Computed values

Task: estimate the PBEsol result for CoNiB2 (Amm2).
Answer: V/N 7.7 Å³/atom

Task: estimate the HSE06 result for Nb$_4$B$_2$SnTe (P-6m2).
Answer: V/N 16.4 Å³/atom

Task: estimate the vdW-DF2 result for ordered La$_2$GaSi$_{1.5}$Ge$_{1.5}$ (C2).
Answer: V/N 25.5 Å³/atom

Q: What does PBEsol give for In$_4$GaP$_4$Bi (Imm2)?
A: The V/N is 26.4 Å³/atom.

Q: What does r2SCAN give for MgZnO2 (P3m1) (1 + 1 superlattice)?
A: The V/N is 11.8 Å³/atom.

Task: estimate the r2SCAN result for ordered In$_{0.5}$Ga$_{0.25}$Al$_{0.25}$Sb$_{0.75}$As$_{0.25}$ (P1) (-2% isotropic strain within the (001) plane).
Answer: V/N 29.6 Å³/atom

Task: estimate the r2SCAN result for PbSiS2Se2 (C2).
Answer: V/N 28.6 Å³/atom

Task: estimate the HSE12s result for Pb$_2$SnIr$_3$ (R32).
Answer: V/N 20.0 Å³/atom